Simulation summary

With DD-PBE0 on HSE06 geometries, we obtain for the N$_{O}$–Zr$_{Hf}$ pair in baddeleyite-type hafnium oxide (charge 0, spin 1/2, on the O site with 3 Hf at a mean 2.08 Å, about C1 symmetry, nucleus: O with 3 Hf at 2.05 to 2.13 Å, 2.79 Å from the atom with the most spin) (remark: this charge is never the stable one; the sign means little, as η is near 1) a quadrupole coupling eQVzz/h of ¹⁷O of -0.57 MHz.